LDA run on Hf3TaN4 (Pmm2) finished: density of states within about 0.2 eV of the Fermi level = 0.321 states/eV per atom